| Compound | Symmetry | System | Theory | Remark | Highest zone-center phonon [cm⁻¹] |
|---|---|---|---|---|---|
| MgMnSn | P4/nmm | - | r2SCAN | without LO-TO splitting | 227 |
| KTlPb2Br6 | R3 | fixed KTlSn2Br6 cell | r2SCAN | without LO-TO splitting | 148 |
| LiYPdSi | F-43m | - | PBEsol | without LO-TO splitting | 360 |
| Ag2HgSnSTe3 | Cm | P = 8 GPa | PET-OMat-S (machine-learned potential) | without LO-TO splitting | 341 |
| Hf2NbV5S12 | P1 | (001) plane strained biaxially by +3.6% | r2SCAN | without LO-TO splitting | 422 |
| HfAuCuIn | F-43m | - | PBEsol | without LO-TO splitting | 143 |
| Ni5PTe2 | I4/mmm | on the lattice of Ni5AsTe2 | rVV10 | without LO-TO splitting | 292 |
| MoV2 | Fd-3m | - | r2SCAN | without LO-TO splitting | 452 |
| YNi2Si2 | I4/mmm | (110) plane strained biaxially by -2% | r2SCAN | without LO-TO splitting | 414 |
| NbN (niobium nitride) | Pm-3m | fixed NbO cell | SevenNet-0 (machine-learned potential) | without LO-TO splitting | 251 |
| Pd4Al3 | Immm | - | r2SCAN | without LO-TO splitting | 344 |
| MgZnSSe | Pmm2 | at 1 GPa | PBEsol | without LO-TO splitting | 353 |
| LiScRhSb | F-43m | - | PET-OMAD-S (machine-learned potential) | without LO-TO splitting | 366 |
| CdB2SiO6 | R-3 | fixed CdB2GeO6 cell | PBEsol | without LO-TO splitting | 1186 |
| MgCd2ZnSO3 | Pm | +0.8% uniaxial deformation along [010] | PBEsol | without LO-TO splitting | 517 |
| Co2AgSi2 | P4/mbm | - | MACE-MPA-0 (machine-learned potential) | without LO-TO splitting | 332 |
| Pb4SnSe2Te3 | R3m | -1.5% biaxial strain in the (0001) plane | PBEsol | without LO-TO splitting | 143 |
| ordered AlP0.5Sb0.5 | Pmc21 | P = 6 GPa | PBEsol | without LO-TO splitting | 469 |
| ordered CdS0.6Se0.4 | I-4m2 | [001] axis strained by +2%, remaining dimensions unchanged | HSE06 | without LO-TO splitting | 279 |
| ordered RbCl0.25Br0.75 | Pm-3m | +1.2% uniaxial deformation along [110] | BEEF-vdW | without LO-TO splitting | 95 |
| Zr2N2Te | P63/mmc | P = 15 GPa | PBEsol | without LO-TO splitting | 615 |
| HfTiPd2W2 | Imm2 | +2.25% uniaxial strain along [010] | HSE12s | without LO-TO splitting | 278 |
| In2SnPb | I-4m2 | +1% uniaxial deformation along [010] | r2SCAN | without LO-TO splitting | 97 |
| LaGeN2F | Cmcm | -2.4% uniaxial strain along [100], other dimensions held | r2SCAN | without LO-TO splitting | 984 |